Crystal, Symmetry, Case, Functional, P off-site displacement [Å]
Ru, #194, "O_i–P_Ru defect pair, 96-atom host supercell, defects separated by 3.31 Å, no host atom adjacent to both, 4 ruthenium atoms next to the oxygen", r²SCAN, 0.31